Calculated properties

formula  case  method  remark  N 1s core-level binding energy relative to EF (calibrated against one experimental peak) [eV]
pristine Mo(110)  N atom (bonded to 2 C and Si, and to Mo of the surface) of intact adsorbed SiMe3(NMe2), surface concentration Γ = 0.89 nm⁻²  r²SCAN ΔSCF on r²SCAN+rVV10 geometries  its lab check passed, but had no case like this; at best metastable, as a reacted form is lower  399.69